Calculations on P₂S₇ [No. 14] with r2SCAN and r2SCAN+rVV10 yield a static dielectric constant of 6.0.
With r2SCAN+U and HSE06, we obtain for MnIn2GaO6 [P1] a static dielectric constant of 14.6.